Calculated properties

At the r2SCAN level, the F-decorated 52.2° Σ75 (3 -4 0)/(2 -11 10) asymmetric GB of CsCl-structured RuAl (lowest-energy decoration found, 3.0 solute atoms per nm²) (remark: the solute changed the boundary's structure; without spin, though a magnetic state lies lower) shows a minimum F-Al distance of 1.75 Å, an average net Bader charge per F solute atom of -0.99 e and a mean volume of the Voronoi polyhedra centred on solute fluorine atoms of 15.1 Å³.
According to r2SCAN, the fluorine interstitial (F_{i}) in Al (#225) (most favorable position, F 4-fold coordinated by Al) has a minimum F-Al distance of 2.01 Å and a separation of the fluorine atom from the closest ideal F-neighboring aluminum lattice site of 1.72 Å.
According to r2SCAN, the D022 Al3Nb(112) / 7.3 F atoms per nm² / D022 Al3Nb(112) junction (stack given from the bottom upwards, close-packed rows parallel, two leads in alignment) (remark: an idealized interface; a lower structure may exist) has a minimum F-Al distance of 1.74 Å and a minimum F-Nb distance of 2.20 Å.
According to r2SCAN, interstitial F at the (211) twin boundary in θ-CuAl2 (areal solute density 1.36 atoms/nm²) (remark: may include another fault beside the boundary) has a minimum F-Al distance of 1.89 Å and an expansion normal to the boundary relative to the clean boundary of 0.06 Å.
According to r2SCAN, the V_Os–F complex in OsAl (#221) (F adjacent to 2 Al) has a minimum F-Al distance of 1.96 Å and a F–vacancy distance (vacancy on the nearest ideal Os site) of 0.92 Å.
According to r2SCAN, the fluorine interstitial (F_{i}) in Al3Sc (#221) (energetically preferred site, F with 3 Al and 1 Sc neighbors) has a minimum F-Al distance of 1.94 Å, a minimum F-Sc distance of 2.21 Å and a separation of the fluorine atom from the closest ideal F-neighboring aluminum lattice site of 1.69 Å.
At the r2SCAN level, F migration by the interstitial mechanism in NiAl (Pm-3m) (at the highest saddle for diffusion in three dimensions, F next to 3 Al and 2 Ni) shows a minimum F-Al distance of 1.78 Å, a minimum F-Ni distance of 1.98 Å, a separation of the fluorine atom from the closest ideal F-neighboring aluminum lattice site of 1.49 Å and a F jump distance of 1.44 Å.
At the r2SCAN level, the V_Al–F complex in AuAl2 (#225) (F adjacent to 1 Al) shows a minimum F-Al distance of 1.76 Å and a F–vacancy distance (vacancy on the nearest ideal Al site) of 1.24 Å.